First-principles data

Formula & System & Theory & Remark & Result \\
\hline
amorphous In-Ga-Zn-O (In:Ga:Zn = 1:1:2) & Ga atom (bonded to 4 O; 2.64 Å from the defect) at an O vacancy holding one H (charge +1; as H on metal; the missing O was bonded to 1 Ga and 2 Zn; nearest metals Zn at 1.7 Å, Zn at 1.8 Å, Ga at 2.6 Å, Zn at 3.1 Å and Ga at 3.2 Å) & LAK on r2SCAN geometries & such values missed their lab check; a learned potential made the glass & gallium-71 quadrupolar coupling C_Q 22.2 MHz \\
amorphous GaZnO_x (Ga/Zn = 5/1) & Ga atom (bonded to 4 O; 3.76 Å from the defect) at interstitial H (charge +1; as a hydroxyl; nearest metals Ga at 2.4 Å, Zn at 2.4 Å, Ga at 2.6 Å, Ga at 3.1 Å and Ga at 3.2 Å) & LAK on r2SCAN geometries & such values missed their lab check; a learned potential made the glass & gallium-71 quadrupolar coupling C_Q 22.4 MHz \\
amorphous In-Ga-Zn-O (In:Ga:Zn = 1:3:6) & Ga atom (bonded to 4 O; 2.78 Å from the defect) at interstitial H (charge +1; as a hydroxyl; nearest metals Zn at 2.5 Å, Zn at 2.7 Å, In at 2.7 Å, Zn at 2.7 Å and Ga at 2.8 Å) & LAK on r2SCAN geometries & such values missed their lab check; a learned potential made the glass; includes a lasting rearrangement of the glass & gallium-71 quadrupolar coupling C_Q 21.8 MHz \\
amorphous InGaO_x (In/Ga = 1/1) & Ga atom (bonded to 5 O; 3.39 Å from the defect) at interstitial H (charge -1; as H on metal; nearest metals Ga at 1.7 Å, Ga at 2.2 Å, In at 2.3 Å, In at 2.9 Å and Ga at 3.1 Å) & HSE06 on r2SCAN geometries & such values missed their lab check; a learned potential made the glass; usually not the lowest form at this charge; includes a lasting rearrangement of the glass & gallium-71 quadrupolar coupling C_Q -9.8 MHz \\
amorphous In-Ga-Zn-O (In:Ga:Zn = 1:4:1) & Ga atom (bonded to 5 O; 3.67 Å from the defect) at an O vacancy holding two H (charge 0; as two H on metals; the missing O was bonded to 1 In and 2 Ga; nearest metals Ga at 2.1 Å, Ga at 2.4 Å, In at 2.5 Å, Ga at 2.9 Å and Ga at 3.3 Å) & HSE06 on r2SCAN geometries & such values missed their lab check; a learned potential made the glass & gallium-71 quadrupolar coupling C_Q -13.2 MHz \\
amorphous InGaZnO4 of low density (4.75 g/cm³) & Ga atom (bonded to 4 O at 1.81 to 1.87 Å), defect-free, quenched sample 4 & r2SCAN with semicore states & such values missed their lab check; a learned potential made the glass & gallium-71 quadrupolar coupling C_Q -19.7 MHz \\
amorphous In-Ga-Zn oxide (In:Ga:Zn = 3:1:2) & Ga atom (neighbours O at 1.83, 1.84, 1.88 and 1.96 Å; nearest metal Zn at 2.91 Å; 2.88 Å from the defect) at interstitial H (charge +1; as a hydroxyl; nearest metals In at 2.6 Å, In at 2.7 Å, Ga at 2.9 Å, In at 3.0 Å and Ga at 3.1 Å) & r²SCAN & such values missed their lab check; a learned potential made the glass; the sign means little, as η is near 1 & gallium-71 quadrupolar coupling C_Q -24.1 MHz; asymmetry η$_{Q}$ of the quadrupole coupling tensor 0.94 \\
amorphous In-Ga-Zn-O (In:Ga:Zn = 2:3:1) & Ga atom (bonded to 5 O; 2.82 Å from the defect) at interstitial H (charge -1; as H on metal; nearest metals Zn at 1.6 Å, Ga at 1.9 Å, Zn at 2.3 Å, Ga at 2.8 Å and Ga at 3.0 Å) & HSE06 on r2SCAN geometries & such values missed their lab check; a learned potential made the glass; usually not the lowest form at this charge & gallium-71 quadrupolar coupling C_Q 11.2 MHz \\